Simulation summary

Calculations on Li2GeSe2Te (Imm2) (+3% (001) biaxial strain) with SevenNet-0 (machine-learned potential) yield an energy relative to the unstrained structure of 4.031 meV per atom and an average of the two in-plane principal stresses (tension taken as positive) of 0.815 GPa.
With DFT (LDA), we obtain for BaSrW2O8 (I-4) a ΔH_f of -2.97 eV/atom.
With r2SCAN+SOC, we obtain for InZnZrHf (I4/mmm) (P = 15 GPa) an average volume per atom of 17.7 Å³ per atom.
With DFT (PBEsol), we obtain for PbIn (P4/mmm) (constrained to the InSn lattice) a density of electronic states g(E) within roughly 0.2 eV on either side of the Fermi level of 0.465 states/eV per atom and an avg. Fermi velocity v_F of 11.63 10⁵ m/s.
Calculations on SiGe3 (R3m) with DFT (r2SCAN) (remark: without LO-TO splitting) yield a maximum zone-center phonon frequency (no LO-TO splitting) of 405 cm-1.
Calculations on Cr4Te5Se3 (R3) with r2SCAN+rVV10 yield a net spin moment of 0.90 Bohr magnetons per atom.
With r2SCAN+rVV10, we obtain for Sn2GeSSe5 (P3m1) a ΔH_f of -0.34 eV/atom.
With r2SCANh, we obtain for 2H-CrS2 (P6_3/mmc) a computed minimum direct energy gap of 1.570 eV.
Calculations on Zn2CuY3 (P-3m1) with DFT (r2SCAN) yield an average volume per atom of 22.0 Å³ per atom.
With MACE-MPA-0 (machine-learned potential), we obtain for Pb3HgTe4 (R3m) a ΔH_f of -0.23 eV/atom.
With MGGAC, we obtain for Na2Li2SeTe (P4mm) (remark: doubtful) a harmonic mean of the directional hole effective masses of 0.694 m_e.
Calculations on Mg2CaEuBa2 (I4/mmm) with DFT (PBEsol) (remark: not the ground state) yield a unit-cell parameter a of 5.953 Å, a lattice constant c of 26.75 Å, a density of 3.611 g/cc and an avg. NN distance r_NN of 3.621 Å.